Calculations on Li1 S3 Sb1 Sr1 in P2_1/c, No. 14 with r2SCAN yield a calculated largest spacing between adjacent energy levels near the Fermi level of 1.907 eV and a calculated HOMO-LUMO energy gap ΔEHL of 1.907 eV.
With PBE, we obtain for the neutral O self-interstitial (O_i) in t-zirconium(IV) oxide (48-atom simulation cell) a calculated largest spacing between adjacent energy levels near the Fermi level of 3.980 eV and a calculated HOMO-LUMO energy gap ΔEHL of 3.980 eV. As measured, undoped ZrO2 (tetragonal, P42/nmc) has a band gap of 5.8 eV.
With LDA, we obtain for a neutral Ti vacancy (V_Ti) in rutile titanium(IV) oxide in P4_2/mnm, No. 136 (48-atom supercell at -1% (001) epitaxial strain) a calculated largest spacing between adjacent energy levels near the Fermi level of 1.710 eV and a calculated HOMO-LUMO energy gap ΔEHL of 0.000 eV. When undoped TiO2 (rutile, P42/mnm) is measured, the band gap is 3.1 eV.
Calculations on Al1 Ga3 N4 in P3m1, No. 156 with HSE06@PBE yield a calculated largest spacing between adjacent energy levels near the Fermi level of 3.423 eV and a calculated HOMO-LUMO energy gap ΔEHL of 3.423 eV. Experiment gives Al0.25Ga0.75N (alloy, amorphous) an optical gap of 4.1 eV (film, from transmission cutoff near 300 nm, UV-visible transmission).
With B3LYP, we obtain for an Ag atom occupying a Mg lattice site (Ag_Mg) (site 1 of 2) in magnesium monosulfide in P6_3mc, No. 186 (1 out of 16) a calculated largest spacing between adjacent energy levels near the Fermi level of 3.378 eV, a calculated HOMO-LUMO energy gap ΔEHL of 0.000 eV, a net spin magnetisation per cell of 1 μ_B and a maximum atom-resolved spin moment of 0.191 μ_B.
With HSE03, we obtain for a neutral Se vacancy (site 1 of 3) in TiSn2S3Se3 in P3m1 (36-atom cell) (remark: doubtful: the cells may differ in a second way, such as a distortion that only some of them made, so their differences needn't come from the stated change) a calculated largest spacing between adjacent energy levels near the Fermi level of 0.603 eV and a calculated HOMO-LUMO energy gap ΔEHL of 0.603 eV.
With HSE06@PBE, we obtain for neutral antisite Ge on the Si sublattice (Ge_Si) (site 3 of 7) in Ge1 Si7 in P1, No. 1 (32-atom simulation cell) a calculated largest spacing between adjacent energy levels near the Fermi level of 1.148 eV and a calculated HOMO-LUMO energy gap ΔEHL of 1.148 eV.
With PBE+D3, we obtain for a neutral Si vacancy (V_Si) (site 2 of 4) in C5 Pb1 Si4 in R3m, No. 160 (30-atom simulation cell) a calculated largest spacing between adjacent energy levels near the Fermi level of 0.765 eV and a calculated HOMO-LUMO energy gap ΔEHL of 0.000 eV.